{"compound": "amorphous HfO2 on amorphous In3GaZn2O8", "system": "O atom (bonded to 3 Hf at 2.00 to 2.10 Å; 2.3 Å from the defect's centre; 3.2 Å into the amorphous HfO2 from the interface) at an O vacancy (charge +2; 5.5 Å into the amorphous HfO2 from the interface) in a stack", "method": "r²SCAN ΔSCF on HSE06 geometries", "remark": "atoms' shifts narrowly missed their lab check; one small model of the interface; includes a wider rearrangement of the stack; atoms move off their sites; not converged with the cell's size", "oxygen 1s binding energy minus its average over the interior of the amorphous HfO2 lacking the defect [eV]": 0.29}
{"compound": "wurtzite GaN", "space_group": "P63mc", "system": "interstitial W, charge +2, spin 1, about Cs symmetry, nucleus: Ga with 4 N at 1.90 to 2.00 Å, 2.84 Å from the atom with the most spin, mean of 2 alike", "method": "r²SCAN on HSE06 geometries", "remark": "the isotropic part lacks core polarization; in a test radical the isotropic part was over 25% off the all-electron value", "Fermi contact term for ⁶⁹Ga [MHz]": 35.8, "dipolar hyperfine coupling T(⁶⁹Ga) (A∥ = A_iso + 2T) [MHz]": 2.20}
{"compound": "supported Zn cluster (3 atoms) on clean TiO2(110) in the rutile structure", "system": "unreacted on the surface", "method": "r²SCAN+rVV10", "remark": "this method missed its lab check; depends on the slab's thickness; the flat form isn't level", "ΔE(upright or heaped − flat-lying) [eV]": 1.55}
{"compound": "dititanium nitride", "space_group": "P4_2/mnm, tetragonal", "system": "Fe_Ti defect, chemical potentials bounded by the elemental phases or spontaneous vacancy formation, competing compounds not considered", "method": "optB86b-vdW on r²SCAN geometries", "remark": "not checked against measurements", "Fe impurity formation energy in the Ti-rich limit, referenced to bulk Fe [eV]": 2.14, "Fe impurity formation energy in the N-rich limit, referenced to bulk Fe [eV]": -0.03}
{"compound": "4H-SiC", "space_group": "P63mc", "system": "S on C's site next to vanadium (V, which isn't a vacancy) on Si's site, in its lowest form at each charge", "method": "HSE06", "remark": "not checked against measurements", "minimum principal component of the elastic dipole tensor for q = 0 (positive = expansive) [eV]": 9.6, "intermediate eigenvalue of the elastic dipole tensor in charge state 0 (positive for lattice expansion) [eV]": 26.2, "largest eigenvalue of the defect force-dipole tensor at charge 0 (positive when the defect expands the lattice) [eV]": 26.7}
{"compound": "amorphous InGaZnO4 quenched at 270 K/ps", "system": "O atom (of a hydroxyl; neighbours Ga at 1.93 Å (which has 4 O), In at 2.35 Å (6 O); H at 0.975 Å; 0.97 Å from the defect) at interstitial H (charge +1; as a hydroxyl; nearest metals Ga at 2.4 Å, In at 2.6 Å, In at 2.8 Å, Zn at 2.9 Å and Ga at 3.1 Å), convolved with a 1 eV broadening function, energies calibrated on the observed peak of ZnO", "method": "LAK with a full core hole on r²SCAN geometries", "remark": "such values missed their lab check; a learned potential made the glass", "O K-edge absorption threshold (taken at a cross-section of 0.25 Mb) [eV]": 533.77, "normalized first moment of the O K-edge XAS spectrum over 528–548 eV [eV]": 538.79, "E_peak of the O K-edge absorption (single peak) [eV]": 535.6}
{"compound": "fluorinated m-HfO2(-111) at a coverage of 18.3 F atoms nm⁻²", "system": "surface F atom (bonded to Hf; 0.5 Å below the adsorbate-free surface's top heavy atom) beside intact adsorbed AsH3, areal coverage of 0.76 per square nanometer", "method": "HSE06 ΔSCF on r²SCAN+rVV10 geometries", "remark": "its lab check passed, but had no case like this; the surface is metastable, as it has a lower form; a bond of the surface opens", "F 1s binding energy (referenced to the vacuum level of the adsorbate-free surface, calibrated to one measured line) [eV]": 691.17}
{"compound": "silicon nitride wet-etch step in which H2O cleaves the Si-N bond of the model cluster SiF3-NHSiH3 in aqueous solution", "system": "no extra explicit H2O, [etchant] = 1 M, alternative associative pathway, not the lowest found", "method": "DLPNO-CCSD(T)/CBS//B3LYP-D4 plus ωB97M-V/SMD solvation", "remark": "this method missed its lab check; ωB97M-V's Si-N barriers are far below those from measured etch rates", "overall free-energy barrier ΔG‡ (25 °C, largest climb from the reactants or any earlier minimum) [kJ mol⁻¹]": 116.0}
{"compound": "(001)-oriented polar orthorhombic Hf0.5Zr0.5O2 (space group Pca2_1) between short-circuited oxygen-terminated IrO2(100) electrodes", "system": "8 cation planes thick, ordered alloy, rutile IrO2 strained to fit the film, abrupt single-domain model, polarization counted from cubic fluorite, with 1 O removed for each outermost cation at its top interface, polarized toward the top interface", "method": "TASK on r²SCAN+rVV10 geometries", "remark": "the same calculation in HSE06 missed its lab check; some inner layers became tetragonal or distorted; an electrode reconstructed", "electron Schottky barrier height with polarization pointing away from the interface [eV]": 4.20, "φBn at the interface where P points from the film into the electrode [eV]": 2.05, "φBp at the interface where P points from the electrode into the film [eV]": 1.14, "hole SBH at the interface on the head side of the polarization vector [eV]": 3.29}
{"compound": "amorphous In-Ga-Zn oxide (In:Ga:Zn = 4:1:1)", "system": "Zn atom (neighbours O at 1.90, 1.98 and 2.12 Å; H at 1.75 Å; nearest metal In at 3.04 Å; 1.75 Å from the defect) at interstitial H (charge -1; as H on metal; nearest metals Zn at 1.8 Å, In at 1.8 Å, Zn at 3.2 Å, Ga at 3.4 Å and Ga at 3.7 Å)", "method": "HSE06 on r²SCAN geometries", "remark": "such values missed their lab check; a learned potential made the glass; usually not the lowest form at this charge; includes a lasting rearrangement of the glass", "⁶⁷Zn quadrupolar coupling constant C_Q [MHz]": -30.5, "η (EFG)": 0.67}
{"compound": "ferroelectric orthorhombic (Pca2_1) ZrO2(111) sandwiched between short-circuited Au(111) electrodes", "system": "monodomain ferroelectric 6 cation layers thick, fcc Au strained to be commensurate with it, sharp interfaces, zero of polarization at cubic fluorite", "method": "r²SCAN+rVV10", "remark": "not checked against measurements", "lower principal epitaxial strain of the electrode on the film (tensile positive) [%]": -6.8, "principal strain ε_max of the electrode constrained to the film lattice (negative if compressive) [%]": -4.3}
{"compound": "Si", "space_group": "Fd-3m", "system": "ordered alloy with N on 1 of 16 Si sites, neutral Si15N cell of symmetry R3m, in shear on (111) along [11-2], other stresses relaxed", "method": "r2SCAN", "remark": "the structure may change to another form before the highest stress; the cell distorts with no load, and only one orientation of that was followed", "true shear stress τ at γ = 37.6% [GPa]": 5.70}
{"compound": "Si2N2O", "space_group": "Cmc21", "system": "P on Si's site next to P on Si's site, charge -2, atom: P with 1 O at 1.70 Å and 1 N at 1.83 Å, part of the defect", "method": "r2SCAN", "P Bader charge q (ground state) [e]": 0.77}
{"compound": "C diffusion into the Mo(100) surface", "system": "1.3 C atoms/nm², from the lowest-energy site within 2.15 Å below the surface to the lowest-energy site at a depth of 2.15–4.3 Å", "method": "rev-vdW-DF2 + harmonic transition-state theory", "remark": "this method missed its lab check", "decimal logarithm of the rate constant k in reciprocal seconds at 200 °C": -9.0, "decimal logarithm of the rate constant k in reciprocal seconds at 300 °C": -5.1, "decimal logarithm of the rate constant k in reciprocal seconds at 400 °C": -2.4}
{"compound": "nickel monoaluminide", "space_group": "Pm-3m, cubic", "system": "defect complex of Mn_Al with off-centre O_Ni, CsCl structure, 108-atom host supercell", "method": "r2SCAN", "remark": "not checked against measurements; may include binding to the vacancy beside O; only an order of magnitude, with no vibrational entropy", "log₁₀ K_pair at 100 °C (dilute-limit equilibrium ratio of pair concentration to the product of isolated-solute concentrations, all per host atom)": 3.0, "log₁₀ K_pair at 400 °C (dilute-limit equilibrium ratio of pair concentration to the product of isolated-solute concentrations, all per host atom)": 2.1}
{"compound": "surface reaction Rh(cyclo[C(CH2)CHCHCHCH])(chd)(ads) → Rh(chd)(ads) + cyclo[C(CH2)CHCHCHCH](ads) on Rh(100)", "system": "chd: 1,3-cyclohexadiene", "method": "harmonic transition-state theory on optB88-vdW//rev-vdW-DF2", "remark": "the same calculation in rev-vdW-DF2 missed its lab check on barriers", "log10 of the reverse rate constant in s⁻¹ at 300 °C, per site at unit coverages": 9.5}